Computed values

C8H16N2O3 in P-1
functional: r²SCAN+rVV10
C44: 6.0 GPa
C55: 8.7 GPa
C66: 6.6 GPa
C14: 1.3 GPa
C15: -5.5 GPa
C16: -2.7 GPa

monoclinic ErO2H2Cl in P21/m
functional: r²SCAN+rVV10
C44: 34.6 GPa
C55: 18.7 GPa
C66: 59.7 GPa
C15: -17.6 GPa
C25: 9.8 GPa
C35: -6.6 GPa

V6CrCo in Cmmm
functional: r²SCAN
C44: 110 GPa
C55: 49.4 GPa
C66: 26.6 GPa

monoclinic Rh2GeSi in P21/m
functional: r²SCAN
C11: 388 GPa
C12: 135 GPa
C13: 142 GPa
C22: 186 GPa
C23: 170 GPa
C33: 317 GPa

monoclinic PtLa6Se5 in C2/m
functional: r²SCAN+rVV10
C46: 14.6 GPa

CdI2-type CoBr2
functional: r²SCAN+U+rVV10
C11: 74.3 GPa
C12: 25.8 GPa
C13: 9.3 GPa
C33: 27.0 GPa
C44: 6.5 GPa
C14: -1.6 GPa

monoclinic LaYO4 in Cm
functional: r²SCAN
C44: 67.1 GPa
C55: 79.4 GPa
C66: 63.9 GPa
C15: -14.5 GPa
C25: 10.2 GPa
C35: 21.4 GPa

orthorhombic CoCu2YBa2O7 in Pmmm
functional: r²SCAN+U
C44: 52.7 GPa
C55: 41.1 GPa
C66: 97.2 GPa

HoFeGe2 in P21/m
functional: r²SCAN
C11: 163 GPa
C12: 65.9 GPa
C13: 62.2 GPa
C22: 152 GPa
C23: 69.7 GPa
C33: 159 GPa

triclinic CaNi2P4O14 in P1
functional: r²SCAN+U
C11: 164 GPa
C12: 40.2 GPa
C13: 44.7 GPa
C22: 162 GPa
C23: 31.8 GPa
C33: 89.7 GPa

monoclinic Sc2Y3S7 in C2/m
functional: r²SCAN
C46: 3.2 GPa

rhombohedral NaH6TeO6F in R3
functional: r²SCAN+rVV10
C15: -3.9 GPa

trigonal SnAuPdSb in P3m1
functional: r²SCAN
C11: 131 GPa
C12: 92.7 GPa
C13: 70.6 GPa
C33: 171 GPa
C44: 30.7 GPa
C14: 3.0 GPa

La2(HPO3)3·2H2O in P-1
functional: r²SCAN
C24: -3.1 GPa
C25: 2.9 GPa
C26: -7.1 GPa
C34: 3.3 GPa
C35: -6.0 GPa
C36: 0.0 GPa

monoclinic PtBiF7 in P21/c
functional: r²SCAN
C11: 82.5 GPa
C12: 28.6 GPa
C13: 46.2 GPa
C22: 54.5 GPa
C23: 41.5 GPa
C33: 89.7 GPa

triclinic SnNiF4 in P-1
functional: r²SCAN+U
C45: -1.9 GPa
C46: -1.6 GPa
C56: -7.0 GPa

orthorhombic O2Bi2F6 in Cmce
functional: r²SCAN+rVV10
C11: 131 GPa
C12: -1.4 GPa
C13: 5.9 GPa
C22: 23.0 GPa
C23: 12.1 GPa
C33: 84.4 GPa

orthorhombic Ga2PtCa in Cmcm
functional: r²SCAN
C11: 164 GPa
C12: 57.4 GPa
C13: 89.6 GPa
C22: 95.4 GPa
C23: 27.3 GPa
C33: 98.0 GPa

orthorhombic TiHf2N3 in Immm
functional: r²SCAN
C44: 133 GPa
C55: 227 GPa
C66: 144 GPa

monoclinic TaTeS in P21/m
functional: r²SCAN+rVV10
C11: 146 GPa
C12: 42.8 GPa
C13: 23.9 GPa
C22: 104 GPa
C23: 17.5 GPa
C33: 35.9 GPa

monoclinic Ba6TeSe5 in C2/m
functional: r²SCAN+rVV10
C44: 31.3 GPa
C55: 31.5 GPa
C66: 23.2 GPa
C15: -11.5 GPa
C25: 11.5 GPa
C35: -0.1 GPa

orthorhombic In5PdNiSr in Imm2
functional: r²SCAN
C11: 102 GPa
C12: 49.0 GPa
C13: 32.4 GPa
C22: 119 GPa
C23: 57.9 GPa
C33: 99.8 GPa

orthorhombic AlCu in Pnma
functional: r²SCAN
C44: 88.5 GPa
C55: 59.3 GPa
C66: 77.0 GPa

triclinic C10H9NO6Zn in P-1
functional: r²SCAN+rVV10
C44: 20.2 GPa
C55: 14.0 GPa
C66: 10.3 GPa
C14: 4.9 GPa
C15: 0.0 GPa
C16: -13.8 GPa

monoclinic MnK2PO3F4 in P21/c
functional: r²SCAN+U
C44: 12.3 GPa
C55: 11.9 GPa
C66: 9.1 GPa
C15: -2.2 GPa
C25: 6.1 GPa
C35: -1.0 GPa

monoclinic Sn2Na6S7 in C2/c
functional: r²SCAN
C11: 30.4 GPa
C12: 17.4 GPa
C13: 20.9 GPa
C22: 51.1 GPa
C23: 16.9 GPa
C33: 36.1 GPa

CuOF2 in C2/m
functional: r²SCAN+rVV10
C46: 2.5 GPa

Sc2FeGe2 in Pbam
functional: r²SCAN
C11: 150 GPa
C12: 52.6 GPa
C13: 71.5 GPa
C22: 175 GPa
C23: 75.8 GPa
C33: 184 GPa

monoclinic Ta2BaN4 in Cc
functional: r²SCAN
C11: 80.0 GPa
C12: 35.6 GPa
C13: 51.9 GPa
C22: 45.3 GPa
C23: 17.3 GPa
C33: 58.5 GPa

monoclinic SrZnSe2O6 in P21/c
functional: r²SCAN
C11: 46.2 GPa
C12: 19.5 GPa
C13: 15.0 GPa
C22: 50.7 GPa
C23: 31.7 GPa
C33: 76.6 GPa

TlSmS2 in R-3m
functional: r²SCAN+rVV10
C11: 92.7 GPa
C12: 27.1 GPa
C13: 33.3 GPa
C33: 82.9 GPa
C44: 29.8 GPa
C14: 11.6 GPa

orthorhombic Al2CrV3 in Cmmm
functional: r²SCAN
C11: 185 GPa
C12: 77.0 GPa
C13: 81.8 GPa
C22: 149 GPa
C23: 69.1 GPa
C33: 179 GPa